DFT results

SrCa₃Se₄ (No. 65) by r2SCAN and r2SCAN+rVV10 → static permittivity 11
BeCdSn2As4 (I-42m), holes by HSE06 + SOC → Seebeck coefficient at 900 K (doping 1e+18 per cm³) 26 μV/K, Seebeck coefficient at 900 K (doping 1e+19 per cm³) 413 μV/K, Seebeck coefficient at 900 K (doping 1e+20 per cm³) 251 μV/K, Seebeck coefficient at 900 K (doping 1e+21 per cm³) 106 μV/K